Q: What does r2SCAN on r2SCAN+rVV10 geometries give for a C atom (in C7H9Ru; bonded to 2 H and 2 C) of the adsorbed product of the step O-H* + Ru(EtCp)(dmpd) → O-Ru(EtCp)* + Hdmpd (dmpd = 2,4-dimethylpentadienyl) on silanol-terminated SiO2 (α-cristobalite, (101) face) with 4.9 single ≡Si–OH sites per nm² (coverage 0.61 per nm²) (remark: the product may have lower forms)?
A: The C Bader charge (ground state) is 0.06 e, the QTAIM charge of C in the presence of the core hole, including the hole's charge is -1.10 e and the Bader electrons gained by the adsorbate upon core-hole creation (overestimates the charge transfer) is 0.09.